Relaxed structures from a DFT study of Ta substituting for Si at the (112)[1-10] symmetric tilt grain boundary in C11b WSi2

They can include metastable forms and reference structures, such as a clean host or a free molecule. Learned potentials proposed many of the starting structures, and made any amorphous part.

A slab (Si111TaW56), relaxed in r2SCAN with the first 20 atoms held:
168
Lattice="9.0838 0 0 4.5419 9.0292 0 0 0 40.47" pbc="T T F"
Si 5.676 2.762 17.906
Si 10.218 2.762 17.906
Si 5.676 7.276 17.906
Si 10.218 7.276 17.906
Si 3.405 4.038 18.129
Si 7.947 4.038 18.129
Si 7.947 8.552 18.129
Si 12.489 8.552 18.129
W 1.134 0.542 19.252
W 5.676 0.542 19.252
W 5.676 5.057 19.252
W 10.218 5.057 19.252
Si 3.405 4.036 20.371
Si 7.947 4.036 20.371
Si 7.947 8.551 20.371
Si 12.489 8.551 20.371
Si 5.676 2.761 20.596
Si 10.218 2.761 20.596
Si 5.676 7.275 20.596
Si 10.218 7.275 20.596
Si 3.405 2.213 6.502
Si 7.947 2.213 6.502
Si 3.405 6.727 6.502
Si 7.947 6.727 6.502
W 5.676 2.813 7.374
W 10.218 2.813 7.374
W 5.676 7.327 7.374
W 10.218 7.327 7.374
Si 3.405 4.01 7.986
Si 7.947 4.01 7.986
Si 7.947 8.525 7.986
Si 12.489 8.525 7.986
Si 1.134 0.601 8.485
Si 5.676 0.601 8.485
Si 5.676 5.115 8.485
Si 10.218 5.115 8.485
W 3.405 1.74 9.262
W 7.947 1.74 9.262
W 3.405 6.254 9.262
W 7.947 6.254 9.262
Si 5.676 2.853 9.885
Si 10.218 2.853 9.885
Si 5.676 7.367 9.885
Si 10.218 7.367 9.885
Si 3.405 3.996 10.537
Si 7.947 3.996 10.537
Si 7.947 8.51 10.537
Si 12.489 8.51 10.537
W 1.134 0.605 11.21
W 5.676 0.605 11.21
W 5.676 5.119 11.21
W 10.218 5.119 11.21
Si 3.405 1.728 11.841
Si 7.947 1.728 11.841
Si 3.405 6.243 11.841
Si 7.947 6.243 11.841
Si 5.676 2.862 12.528
Si 10.218 2.862 12.528
Si 5.676 7.376 12.528
Si 10.218 7.376 12.528
W 3.405 3.992 13.151
W 7.947 3.992 13.151
W 7.947 8.507 13.151
W 12.489 8.507 13.151
Si 1.134 0.593 13.814
Si 5.676 0.593 13.814
Si 5.676 5.108 13.814
Si 10.218 5.108 13.814
Si 3.405 1.728 14.492
Si 7.947 1.728 14.492
Si 3.405 6.243 14.492
Si 7.947 6.243 14.492
W 5.676 2.853 15.151
W 10.218 2.853 15.151
W 5.676 7.368 15.15
W 10.218 7.368 15.15
Si 3.405 3.989 15.692
Si 7.947 3.989 15.692
Si 7.947 8.503 15.692
Si 12.489 8.503 15.692
Si 1.134 0.586 16.48
Si 5.676 0.586 16.48
Si 5.676 5.101 16.48
Si 10.218 5.101 16.48
W 3.405 1.722 17.04
W 7.947 1.722 17.04
W 3.405 6.237 17.039
W 7.947 6.237 17.039
W 3.405 1.721 21.465
W 7.947 1.721 21.464
W 3.405 6.235 21.464
W 7.947 6.236 21.464
Si 1.134 0.585 22.018
Si 5.676 0.585 22.018
Si 5.676 5.099 22.018
Si 10.218 5.099 22.018
Si 3.405 3.986 22.809
Si 7.947 3.986 22.808
Si 7.947 8.502 22.809
Si 12.489 8.502 22.808
W 5.676 2.852 23.352
W 10.217 2.852 23.352
W 5.676 7.366 23.352
W 10.218 7.366 23.352
Si 3.405 1.73 24.011
Si 7.947 1.73 24.01
Si 3.405 6.244 24.01
Si 7.947 6.245 24.008
Si 1.135 0.593 24.684
Si 5.675 0.593 24.684
Si 5.676 5.106 24.681
Si 10.218 5.106 24.681
W 3.405 3.991 25.356
W 7.947 3.992 25.355
W 7.947 8.507 25.355
W 12.489 8.508 25.356
Si 5.674 2.869 25.975
Si 10.219 2.869 25.975
Si 5.676 7.385 25.972
Si 10.217 7.385 25.972
Si 7.947 6.247 26.65
Si 3.405 1.728 26.664
Si 7.947 1.731 26.66
Si 3.405 6.245 26.654
W 1.137 0.614 27.294
W 5.673 0.614 27.294
W 5.673 5.127 27.291
W 10.221 5.127 27.291
Si 3.405 4.003 27.963
Si 7.947 4.002 27.951
Si 7.947 8.523 27.968
Si 12.489 8.518 27.956
Si 5.679 2.866 28.617
Si 10.215 2.866 28.617
Si 5.678 7.38 28.609
Si 10.216 7.38 28.608
W 7.947 6.254 29.247
W 3.405 1.746 29.286
W 7.947 1.74 29.261
W 3.405 6.255 29.258
Si 1.147 0.619 29.941
Si 5.663 0.619 29.941
Si 5.677 5.134 29.915
Si 10.217 5.134 29.915
Si 3.405 4.003 30.617
Si 7.947 3.979 30.57
Si 7.947 8.499 30.622
Si 12.489 8.512 30.575
W 5.696 2.888 31.201
W 10.198 2.888 31.202
W 5.674 7.379 31.184
W 10.22 7.379 31.184
Si 7.947 6.203 31.883
Si 3.405 6.309 31.938
Si 7.947 1.733 31.984
Ta 3.405 1.772 32.183
Si 1.108 0.566 32.519
Si 5.703 0.566 32.519
Si 5.708 5.184 32.502
Si 10.187 5.185 32.503
W 7.947 3.942 33.079
W 12.489 8.475 33.087
W 3.405 4.149 33.153
W 7.947 8.305 33.157
Si 5.641 3.345 33.943
Si 10.253 3.345 33.943
Si 5.629 7.727 33.965
Si 10.266 7.727 33.965
